Computed values

Measurements on SnS (orthorhombic, Pnma) find a density of 5.08 g/cm³.
Q: What does rev-vdW-DF2 give for SnS (space group P4/nmm, tetragonal)?
A: The theoretical density is 4.978 g cm⁻³, the avg. NN distance rNN is 2.741 Å, the lattice constant a is 4.887 Å, the lattice parameter c is 4.211 Å and the mean S-site bond distance (CN = 4) is 2.741 Å.

Experiment gives NiFe (tetrataenite, P4/mmm) a density of 8.275 g/cm³ (calculated from cell).
Task: estimate the PBEsol result for NiFe (space group R-3m, rhombohedral).
Answer: lattice constant a 2.472 Å, lattice parameter c 12.21 Å, theoretical density 8.832 g cm⁻³, avg. NN distance rNN 2.472 Å and shortest interatomic distance involving Ni 2.472 Å

Task: estimate the PET-MAD-S 1.6 (machine-learned potential) result for AlGa2In3N6 (space group Cm, monoclinic).
Answer: elastic Debye temperature θD 501.4 K

Q: What does SevenNet-0 (machine-learned potential) give for Al3InSn2O8 (space group Cm, monoclinic) (remark: without LO-TO splitting)?
A: The highest phonon wavenumber at q = 0 (without LO–TO splitting) is 813 cm^-1.

Q: What does PET-OMAD-S (machine-learned potential) give for Al6TaTi (space group Cmmm, orthorhombic) (-3% (010) biaxial strain)?
A: The energy relative to the unstrained structure is 27.31 meV atom⁻¹ and the mean in-plane stress σ∥ (positive = tensile) is -9.915 GPa.

Q: What does PBEsol give for In2PBi (space group R3m, rhombohedral) (-2.4% uniaxial strain parallel to [11-20])?
A: The density of states within about 0.2 eV of the Fermi energy is 0.168 states/eV per atom, the mean Fermi speed is 4.157 10⁵ m/s, the energy relative to the unstrained structure is 2.221 meV atom⁻¹ and the uniaxial stress (tension positive) is -0.970 GPa.

Q: What does PBE give for K2PtC2 (space group P-3m1) (+2% biaxial strain in the (0001) plane)?
A: The out-of-plane strain normal to (0001) is -0.113 %.

Q: What does LDA give for Zn4SSe2Te (space group P3m1)?
A: The mh* (harmonic average over directions) is 0.259 m₀.